According to r2SCAN+U+rVV10, LiMnIn2Cl5 (No. 36) has a size of the Mn NMR quadrupolar coupling C_Q of 8.82 MHz and a highest Mn NQR frequency of 2.49 MHz. At the r2SCAN meta-GGA level, MgBe2F6 (C2/c) shows a size of the Be NMR quadrupolar coupling C_Q of 0.277 MHz and a highest Be NQR frequency of 0.154 MHz.